Simulation summary

ScYAl2O6 [P-3m1]; PBEsol; C13: 151.6 GPa; C33: 295.2 GPa; C44: 133.4 GPa; Poisson's ratio ν$_{H}$ in the Hill approximation: 0.292; polycrystalline longitudinal sound velocity: 8.651 km s⁻¹; v$_{t}$ (polycrystal): 4.692 km s⁻¹
ordered MgS$_{0.5}$Te$_{0.5}$ [I-42d]; r2SCAN; C13: 41.67 GPa; C33: 60.72 GPa; C44: 25.77 GPa; Poisson's ratio ν$_{H}$ in the Hill approximation: 0.340; polycrystalline longitudinal sound velocity: 4.760 km s⁻¹; v$_{t}$ (polycrystal): 2.344 km s⁻¹
FeRh4ZnPb2 [P4/mmm]; rVV10; C13: 129.9 GPa; C33: 180.3 GPa; C44: 47.09 GPa; maximum site-projected spin moment: 3.165 μ_B; MAE (positive for easy axis): -0.123 meV/atom; magneto-crystalline anisotropy energy (MAE) per volume (positive values favour an easy axis): -1.192 MJ/m³
Co$_{4}$CuPt$_{5}$ [P4/mmm]; LDA; C13: 205.2 GPa; C33: 356.5 GPa; C44: 147.2 GPa; maximum site-projected spin moment: 1.809 μ_B; MAE (positive for easy axis): 0.643 meV/atom; magneto-crystalline anisotropy energy (MAE) per volume (positive values favour an easy axis): 8.130 MJ/m³
BeCd$_{3}$SeTe$_{3}$ [P3m1]; PBEsol; C13: 31.98 GPa; C33: 93.31 GPa; C44: 13.64 GPa; Poisson's ratio ν$_{H}$ in the Hill approximation: 0.343; polycrystalline longitudinal sound velocity: 3.463 km s⁻¹; v$_{t}$ (polycrystal): 1.694 km s⁻¹
BiSSc$_{2}$ [R-3m]; LDA; C13: 77.15 GPa; C33: 142.6 GPa; C44: 69.56 GPa; Poisson's ratio ν$_{H}$ in the Hill approximation: 0.289; polycrystalline longitudinal sound velocity: 4.758 km s⁻¹; v$_{t}$ (polycrystal): 2.592 km s⁻¹
GeN$_{4}$Sc$_{2}$Zn [I-42m]; N12; C13: 131.6 GPa; C33: 207.8 GPa; C44: 67.44 GPa; Poisson's ratio ν$_{H}$ in the Hill approximation: 0.344; polycrystalline longitudinal sound velocity: 7.007 km s⁻¹; v$_{t}$ (polycrystal): 3.414 km s⁻¹
NbTe [P63/mmc]; AM05; C13: 124.3 GPa; C33: 236.4 GPa; C44: 133.5 GPa; Poisson's ratio ν$_{H}$ in the Hill approximation: 0.285; polycrystalline longitudinal sound velocity: 5.014 km s⁻¹; v$_{t}$ (polycrystal): 2.749 km s⁻¹
InMg$_{2}$N [R-3m]; LDA; C13: 18.72 GPa; C33: 114.6 GPa; C44: 15.43 GPa; Poisson's ratio ν$_{H}$ in the Hill approximation: 0.275; polycrystalline longitudinal sound velocity: 5.180 km s⁻¹; v$_{t}$ (polycrystal): 2.887 km s⁻¹
Ta2V [I4/mmm]; HSE12; C13: 168.7 GPa; C33: 272.7 GPa; C44: 35.87 GPa; Poisson's ratio ν$_{H}$ in the Hill approximation: 0.432; polycrystalline longitudinal sound velocity: 4.174 km s⁻¹; v$_{t}$ (polycrystal): 1.446 km s⁻¹
Bi$_{2}$OSSr$_{5}$ [P4/mmm]; PBEsol; C13: 21.85 GPa; C33: 85.31 GPa; C44: 23.50 GPa; Poisson's ratio ν$_{H}$ in the Hill approximation: 0.230; polycrystalline longitudinal sound velocity: 3.829 km s⁻¹; v$_{t}$ (polycrystal): 2.267 km s⁻¹
AlCuZr$_{2}$ [P4/mmm]; r2SCAN; C13: 100.6 GPa; C33: 162.6 GPa; C44: 69.22 GPa; Poisson's ratio ν$_{H}$ in the Hill approximation: 0.317; polycrystalline longitudinal sound velocity: 5.323 km s⁻¹; v$_{t}$ (polycrystal): 2.755 km s⁻¹
Au2PdIn [I4/mmm]; HSE06; C13: 109.3 GPa; C33: 143.5 GPa; C44: 21.71 GPa; Poisson's ratio ν$_{H}$ in the Hill approximation: 0.415
PbSSeSr [R3m]; PBEsol; C13: 40.30 GPa; C33: 80.03 GPa; C44: 43.17 GPa; Poisson's ratio ν$_{H}$ in the Hill approximation: 0.264; polycrystalline longitudinal sound velocity: 3.892 km s⁻¹; v$_{t}$ (polycrystal): 2.203 km s⁻¹
YAl3O6 [R-3]; PBEsol; C13: 67.60 GPa; C33: 301.2 GPa; C44: 71.61 GPa; Poisson's ratio ν$_{H}$ in the Hill approximation: 0.255; polycrystalline longitudinal sound velocity: 8.696 km s⁻¹; v$_{t}$ (polycrystal): 4.987 km s⁻¹
Mg2HgZnS4 [R3m]; PBEsol; C13: 44.06 GPa; C33: 107.5 GPa; C44: 16.36 GPa; Poisson's ratio ν$_{H}$ in the Hill approximation: 0.359; polycrystalline longitudinal sound velocity: 4.637 km s⁻¹; v$_{t}$ (polycrystal): 2.175 km s⁻¹